{"compound": "tetragonal AgLa₂LiO₂Te₂", "space_group": "P-4m2", "method": "r²SCAN+D4", "hole mass (harmonic mean over directions) [m_e]": 0.464}
{"compound": "orthorhombic In₂NiLu", "space_group": "Cmcm", "method": "DFT-r2SCAN", "lattice constant a [Å]": 4.240, "lattice constant b [Å]": 10.25, "lattice constant c [Å]": 7.332, "density [g/cm³]": 9.655, "mean distance to the nearest neighbour [Å]": 2.702, "shortest distance from In to its first shell of neighbours [Å]": 2.638}
{"compound": "rhombohedral In₃AlCd₂Se₈", "space_group": "R-3m", "method": "DFT-PBEsol", "mean electron mass [electron masses]": 0.05}
{"compound": "cubic Laves phase Al₂La", "method": "revTPSS", "density of states within about 0.2 eV of the Fermi level [states/eV per atom]": 0.638}
{"compound": "trigonal PbMg₂Cl₆", "space_group": "P-31m", "method": "DFT-PBEsol", "elastic constant C33 [GPa]": 45.84, "elastic constant C44 [GPa]": 19.93, "Poisson's ratio (Hill average)": 0.323, "longitudinal speed of sound in a polycrystal [km/s]": 4.091, "transverse speed of sound in a polycrystal [km/s]": 2.093, "elastic Debye temperature [K]": 239.8}
{"compound": "Al4CO4", "space_group": "Cmc21", "system": "+1% uniaxial strain along [001]", "method": "HSE06@PBE", "calculated smallest direct gap [eV]": 5.243}
{"compound": "monoclinic Cu₅Co", "space_group": "P2/m", "method": "DFT-r2SCAN", "energy of formation [eV per atom]": 0.08}
{"compound": "monoclinic Pt₂SnTiS₈", "space_group": "C2/m", "system": "-0.8% strain applied along the [001] axis", "method": "DFT-PBEsol", "volume [Å³ per atom]": 20.3}
{"compound": "hexagonal InCu₆Pt", "space_group": "P-6m2", "method": "WC", "remark": "doubtful: it includes the strain energy of another functional's geometry", "energy of formation [eV per atom]": -0.02}
{"compound": "α-cristobalite GeO₂", "system": "-2.4% strain along [110], no Poisson relaxation", "method": "PBEsol+D3(BJ)", "hole mass (harmonic mean over directions) [m_e]": 2.378, "energy relative to the unstrained cell [meV/atom]": 1.133, "uniaxial stress, positive in tension [GPa]": -0.676}
{"compound": "cubic ordered Zr₀.₇₅Ti₀.₂₅O₂", "space_group": "P-43m", "system": "(001) biaxial strain, ε = +2.4%", "method": "DFT-r2SCAN", "calculated smallest direct gap [eV]": 3.794}
{"compound": "hexagonal SnCsSb", "space_group": "P6₃mc", "method": "LDA (VWN)", "calculated band gap [eV]": 0.31}
{"compound": "tetragonal Zn₂Ir₄TiHf", "space_group": "I-4m2", "method": "PET-OMat-S (machine-learned potential)", "transverse speed of sound in a polycrystal [km/s]": 2.074, "elastic Debye temperature [K]": 281.1}
{"compound": "InGaWO6", "space_group": "P-31c", "method": "rSCAN", "remark": "doubtful: it includes the strain energy of another functional's geometry", "energy of formation [eV per atom]": -2.09}
{"compound": "orthorhombic Rh₃TiZr₂", "space_group": "Immm", "system": "+1.5% strain applied along the [001] axis", "method": "DFT-r2SCAN", "density of states within about 0.2 eV of the Fermi level [states/eV per atom]": 0.414, "energy relative to the unstrained cell [meV/atom]": 1.849, "uniaxial stress, positive in tension [GPa]": 2.518}
{"compound": "tetragonal PtCo₄Ti₅", "space_group": "P4/mmm", "method": "DFT-r2SCAN", "remark": "doubtful: it includes the strain energy of another functional's geometry", "energy of formation [eV per atom]": -0.49}